## corundum (aluminum(III) oxide), substitutional C impurity at the O site (CO), charge +3, C1 symmetry
RPBE at r²SCAN's lattice results
mean distance from C to 2 O neighbours (for the defect's C): 1.443 Å